First-principles data

[r²SCAN+rVV10] tetragonal AgGaI4 in I-4: EFG tensor eigenvalue V_zz for I = 52.9 ×10²¹ V/m², I quadrupolar asymmetry parameter η_Q = 0.59, I NQCC (absolute value) = 880 MHz, highest-frequency I NQR line = 249 MHz
[r2SCAN] orthorhombic Ca2GaSi3 in Fmmm: average volume per atom = 20.8 Å3/atom
[r²SCAN+rVV10] orthorhombic Sr3GeSe4 in Pmm2: bulk modulus B = 46 GPa
[r²SCAN+rVV10] monoclinic tellurium (Te) in C2/m: calculated density = 6.62 g/cm^3 [experiment: Te (rhombic (as listed), metallic): density = 6.25 g/cm³]
[r2SCAN] ZrTiPd4 in Cmcm: Ti NQCC (absolute value) = 11.7 MHz, highest-frequency Ti NQR line = 2.48 MHz
[r²SCAN+U shifted to the HSE06 gap] MgTi2O4 in P1: calculated energy difference ΔE (absorption onset minus band gap) = 0.37 eV, lowest photon energy with direct absorption coefficient α_dir ≥ 10 μm⁻¹ = 2.41 eV, direct optical absorption coefficient α at λ = 589 nm = 0.40 per μm, η_max of an ideal 0.5 μm thick solar cell (direct transitions only) = 16.1 %
[r²SCAN+rVV10] CsZn4Sb3 in P4/mmm: Zn–Sb nearest-neighbor distance = 2.67 Å, Cs–Sb nearest-neighbor distance = 3.92 Å
[r2SCAN] cubic TiNbMoAl in F-43m: per-atom electron population of the occupied Ti(3d) states = 2.8, occupied Ti 3d band center relative to the Fermi level = -1.80 eV, per-atom electron population of the occupied Nb(4d) states = 4.4, occupied Nb 4d band center relative to the Fermi level = -2.09 eV, per-atom electron population of the occupied Mo(4d) states = 5.4, occupied Mo 4d band center relative to the Fermi level = -2.03 eV
[r2SCAN] Mg14AlSb in P-6m2: CIELAB lightness L* = 94, a* value = 0.00, colour coordinate b* = 0.00, C* value in CIELAB color space = 0.00
[r²SCAN+rVV10] monoclinic Cs2Cu2NpSe4 in C2/m: Cu NQCC (absolute value) = 8.73 MHz, highest-frequency Cu NQR line = 4.54 MHz
[r²SCAN+rVV10] monoclinic La4GeSbS2 in P2/m: La–S nearest-neighbor distance = 3.00 Å, La–Ge nearest-neighbor distance = 3.06 Å, La–Sb nearest-neighbor distance = 3.15 Å
[r2SCAN] monoclinic Ag(IO3)2 in P21: average volume per atom = 15.8 Å3/atom
[r2SCAN] Ca5Ga5Sn in P-6m2: average atomic basin volume of calcium from Bader analysis = 15.8 Å^3, average atomic basin volume of gallium from Bader analysis = 25.7 Å^3, average atomic basin volume of tin from Bader analysis = 57.1 Å^3
[r2SCAN] Y2Ga5Al in I4/mmm: Re(ε) at 633 nm = -12, imaginary part of the dielectric constant at a wavelength of 633 nm = 36
[r2SCAN] LaCuP2 in P4/nmm: average interband ε₂ between 800 and 2500 nm = 14
[r2SCAN] monoclinic CsNp(SO4)2 in P21/c: elastic stiffness C46 = -0.4 GPa
[r²SCAN+rVV10] C10H8Cl2O3 in Cc: density of states effective mass for electrons = 8.0 mₑ, 300 K effective density of conduction-band states N_C = 5.6e+20 cm⁻³, energy separation to the next conduction band = 0.00 eV, effective mass of a hole (m*_h) = 5.3 mₑ, hole DOS effective mass = 7.3 mₑ, effective density of states in the valence band at 300 K = 4.9e+20 cm⁻³
[r2SCAN] orthorhombic CaLaMg4Ir2 in Amm2: per-atom electron population of the occupied La(5d) states = 2.6, occupied La 5d band center relative to the Fermi level = -2.23 eV, per-atom electron population of the occupied La(4f) states = 0.2, occupied La 4f band center relative to the Fermi level = -1.76 eV, per-atom electron population of the occupied Ir(5d) states = 8.7, occupied Ir 5d band center relative to the Fermi level = -2.23 eV
[r²SCAN with spin–orbit coupling] BaTeO4 in Pbcn: valence-band spin-splitting energy = 0.00 meV, valence-band spin-splitting coefficient α = 0.00 eV Å, CB spin splitting = 0.00 meV, linear spin-splitting coefficient of the conduction band = 0.00 eV Å
[r2SCAN] tetragonal Fe4Rh in I4/mmm: absorptive part of the interband relative permittivity at 3 eV = 19, absorptive part of the interband relative permittivity at 5 eV = 6.4
[r²SCAN+rVV10] monoclinic Y6GaTe3Se2 in C2/m: reflectivity (450 nm) = 26 %, reflectivity (550 nm) = 29 %, reflectivity (633 nm) = 31 %, reflectivity (650 nm) = 33 %
[r2SCAN] Na2Al2Si3O10·3H2O in Cc: bulk modulus B = 50 GPa
[r2SCAN] monoclinic Co2VSe4 in Cm: logarithmic derivative of the magnetic moment with respect to volume = 0.92, bulk modulus = 81.5 GPa
[r2SCAN] rhombohedral Y2CSe in R3m: EFG tensor eigenvalue V_zz for C = 0.24 ×10²¹ V/m², C quadrupolar asymmetry parameter η_Q = 0.00, EFG tensor eigenvalue V_zz for Se = 4.63 ×10²¹ V/m², Se quadrupolar asymmetry parameter η_Q = 0.00